Computed values

Q: What does PBEsol on HSE06 geometries give for Zn on Ga's site next to Zn on Ga's site in wurtzite GaN (P63mc) (charge -1, spin 1/2, about Cs symmetry, nucleus: Ga with 4 N at 1.92 to 1.95 Å, 1.92 Å from the atom with the most spin) (remark: the isotropic part lacks core polarization)?
A: The ⁶⁹Ga isotropic hyperfine coupling is -53.6 MHz and the dipolar hyperfine coupling T(⁶⁹Ga) (A∥ = A_iso + 2T) is -1.80 MHz.